DFT results

Compound, Space group, Case, Functional, Remark, Result
AlSb (aluminum antimonide), F-43m, "sulfur on the antimony sublattice at the Sb-core 30° Shockley partial dislocation, Burgers vector 1/6⟨112⟩, line along ⟨110⟩, glide plane (111), core structure: glide set, with its core atoms paired along the line, one defect per 17.5 Å of line", r2SCAN, not checked against measurements, "charge transition level ε(+1/-1) in the bulk, relative to the VBM 1.23 eV"
SiC (silicon carbide), P6_3mc, "O_C at the Si-core 90° Shockley partial in the basal plane, 4H polytype, Burgers vector 1/3⟨1-100⟩, line along ⟨11-20⟩, glide plane (0001), core structure: glide set, with the single-period reconstruction, one defect per 12.3 Å of line", r2SCAN, not checked against measurements, "(+2/+1) transition level above the bulk valence band maximum for the defect at the dislocation core 0.82 eV; (+1/0) transition level above the bulk valence band maximum for the defect at the dislocation core 1.28 eV; charge transition level ε(+2/+1) in the bulk, relative to the VBM 1.70 eV; charge transition level ε(+1/0) in the bulk, relative to the VBM 1.97 eV"